Calculated properties

We ran r2SCAN+rVV10//rev-vdW-DF2 on the reaction Sc(CH3C(O)CHC(CH2)O)(acac)2* → Sc(acac)2* + CH3C(O)CHC(CH2)O* on Sc/Si-terminated ScSi(010) (axes c < a < b) (acac: acetylacetonate) (remark: the same calculation in rev-vdW-DF2 missed its lab check; the saddle has no imaginary mode on a rigid slab) and found that its energy barrier for the surface reaction from the adsorbed initial state is 0.96 eV.
We ran r2SCAN on r2SCAN+rVV10 geometries on one NH3 molecule in silicon-rich hydrogenated amorphous silicon nitride (SiN:H) with 13% H (modelled as Si52N56H16) (at one cell's lowest site, centred 2.31 Å from the nearest atom of the undisturbed glass, closest contact N to Si 1.99 Å) (remark: not checked against measurements; the glass is a bond-switching model; for the intact gas, which may also react with the glass) and found that its incorporation energy relative to the isolated gas species (negative if bound) is -0.67 eV.
When a freestanding (001)-oriented antipolar Pbca ZrO₂ thin film with a thickness of 6 cation layers ((hkl) on the 10.1 × 5.3 × 5.1 Å cell, no adsorbates, 1 Ti replacing Zr per 53 Å² in-plane cell, dopants in the first subsurface cation plane) is calculated with r2SCAN+rVV10 (remark: not checked against measurements; includes a lasting rearrangement of the host), the mean Δ bond vector, doped vs undoped, in cation layer 1 from the dopant-side face is 0.37 Å, the mean Δ bond vector, doped vs undoped, in cation layer 2 from the dopant-side face is 0.34 Å, the mean Δ bond vector, doped vs undoped, in cation layer 3 from the dopant-side face is 0.16 Å, the mean Δ bond vector, doped vs undoped, in cation layer 4 from the dopant-side face is 0.03 Å, the mean Δ bond vector, doped vs undoped, in cation layer 5 from the dopant-side face is 0.01 Å and the mean Δ bond vector, doped vs undoped, in cation layer 6 from the dopant-side face is 0.01 Å.
When a surface Cu atom (bonded to 9 Cu, and to O of the adsorbate; 0.1 Å above the adsorbate-free surface's top heavy atom) beside intact adsorbed Si(OEt)4 on bare Cu(111) (coverage 0.67 per nm²) is calculated with r2SCAN on r2SCAN+rVV10 geometries, the Bader charge on Cu in the ground state is 0.10 e and the net Bader charge of the core-ionized copper atom, core-hole charge included is 0.59 e.
When the ZrSSe-on-SnS₂ bilayer, AbC BcA stacked, with the ZrSSe layer ordered S-Zr-Se upward (site order bottom to top, uppercase = anion, coherently strained layers) is calculated with HSE06 on r2SCAN+rVV10 geometries (remark: not checked against measurements), the calculated energy band gap is 1.20 eV.
We ran transition-state theory on RPBE with PBEsol's prefactor on a single Hf adatom at an A step (with a square microfacet) of Ti(0001) (remark: the same calculation in r2SCAN+rVV10 missed its lab check on barriers) and found that its hopping rate per path for step descent at 25 °C is 1.4e-13 s⁻¹, its hopping rate per path for step descent at 100 °C is 1.4e-08 s⁻¹, its hopping rate per path for step descent at 250 °C is 0.0069 s⁻¹ and its hopping rate per path for step descent at 400 °C is 10 s⁻¹.
When an Al atom (bonded to 3 C, and to N of the surface) of intact adsorbed AlEt3 on TiN(111) with a complete NH monolayer at the would-be N positions (θ = 1.08 nm⁻²) is calculated with r2SCAN ΔSCF on r2SCAN+rVV10 geometries (remark: not checked against measurements; an idealized termination), the initial-state part of the Al 2p3/2 shift (relative to Al bonded to 3 C in gaseous AlEt3, after adding the adsorbate-free surface's work function) is -2.07 eV.
We ran PBEsol ΔSCF on r2SCAN+rVV10 geometries on a P atom (bonded to 3 Cl, and to Rh of the surface) of intact adsorbed PCl3 on bare Rh(111) (coverage 1.01 per nm²) (remark: not checked against measurements; at best metastable, as a reacted form is lower) and found that its shift in P 2p3/2 core ionisation energy (binding energy plus adsorbate-free surface work function) relative to phosphorus attached to 3 Cl in PCl₃ gas is -2.57 eV.
We ran r2SCAN on an O atom (bonded to 2 In and 1 Ga; 2.68 Å from the defect) at an O vacancy with one H 4.2 Å away (charge -1; as H on metal; the missing O was bonded to 1 In and 2 Ga; the metals nearest to the vacant site are Zn at 1.7 Å, In at 1.8 Å, In at 2.3 Å, In at 2.4 Å and Ga at 3.5 Å) in amorphous mixed oxide of indium, gallium and zinc in the atomic proportions 4:1:1 (remark: not checked against measurements; a learned potential made the glass; metals trap two of the electrons, and in HSE06 such forms are almost never as stable as charge +1; without the cell's charged background, about 0.2 eV higher per unit of positive charge; with the core hole its sign may differ) and found that its initial-state O 1s core-level binding energy shift relative to the O average in the defect-free film is -0.55 eV and its initial-state ΔBE(O 1s) vs. the same atom without the defect is -0.21 eV.
When interfacial Sn at coincident Mo(110)/Ru(0001) (1 solute per 1.05 nm², 15:16 surface unit cell match, twist angle 24.7°, Ru strain 3% and 0.9%) is calculated with r2SCAN (remark: not checked against measurements; an idealized interface, with no sites tried inside the Ru), the surface segregation energy of the solute at the Ru fracture surface relative to a substitutional site in bulk Mo (negative = favorable) is -1.90 eV.
When a missing Ga atom paired with the H interstitial in β-Ga₂O₃ (#12) (Ga site with 4 O ligands, mean bond length 1.84 Å, net spin moment 1 μB when the charge is -1 and 0 μB when it is -2, metastable geometry at charge -2) is calculated with HISS (remark: such values missed their lab check), the emission linewidth at 0 K for electron capture by the -1 charge state is 0.60 eV.
We ran r2SCAN+rVV10 on SiH2Cl2 adsorbed on Ge(111), with one H on each top Ge atom (coverage 0.80 per nm², intact) and found that its Q_Bader(adsorbate), net is -0.01 e and its adsorbate-induced shift of the vacuum level is -0.13 eV.
We ran r2SCAN-D4/SMD//B3LYP-D4 on the aqueous cleavage of the Si-Ge bond of SiH-Ge at a corner of a ten-atom cage cut from silicon and capped with H, as on a (111) face, with Si elsewhere (a cluster model of SiGe) by F⁻ (3 extra explicit H2O, [etchant] = 1 M, associative pathway) (remark: this method missed its lab check; no saddle was found, so a constrained structure stands in for it) and found that its Gibbs energy at 25 °C of the second transition state, where the silicon–germanium bond breaks, referenced to infinitely separated reactants is 84.7 kJ/mol and its G(TS3, Si-O forming) − G(separated reactants) at 25 °C is 86.6 kJ/mol.
We ran HSE06 on r2SCAN geometries on an In atom (bonded to 5 O; to 6 O without the defect; 3.05 Å from the defect) at an O vacancy holding two H (charge 0; as two H on metals; the missing O was bonded to 2 In, 1 Ga and 1 Zn; nearest metals Zn at 1.7 Å, Ga at 2.0 Å, In at 2.8 Å, In at 2.8 Å and In at 3.2 Å) in amorphous mixed oxide of indium, gallium and zinc in the atomic proportions 3:2:1 (remark: such values missed their lab check, which had only other elements; a learned potential made the glass; includes a lasting rearrangement of the glass) and found that its ¹¹⁵In C_Q is 331 MHz.
We ran rev-vdW-DF2 on Ag at the coincidence interface of Mo(110) with two sheets of graphene (one solute atom in 1.12 nm², cells matched 16:22 at the surfaces, in-plane twist 6.2°, graphene strains -0.1% and -2.6%) (remark: the same calculation in r2SCAN missed its lab check; an idealized interface, with no sites tried inside the graphene) and found that its free-surface minus interface segregation energy per solute atom (Rice-Wang, negative = embrittling), with the solute on the Mo fracture surface is -0.56 eV.
When a Zn atom (bonded to 4 O; 2.46 Å from the defect) at interstitial H (charge -1; as a hydroxyl; nearest metals Zn at 2.5 Å, Zn at 2.6 Å, Ga at 2.7 Å, In at 2.7 Å and In at 2.8 Å) in amorphous In-Ga-Zn oxide (In:Ga:Zn = 5:1:6) is calculated with r2SCAN (remark: not checked against measurements; a learned potential made the glass; it may ionize in a larger cell; metals trap two of the electrons, and in HSE06 such forms are almost never as stable as charge +1; includes a lasting rearrangement of the glass; without the cell's charged background, about 0.2 eV higher per unit of positive charge; with the core hole its sign may differ), the initial-state Zn 1s core-level binding energy shift relative to the Zn average in the defect-free film is 0.12 eV and the initial-state ΔBE(Zn 1s) vs. the same atom without the defect is 0.13 eV.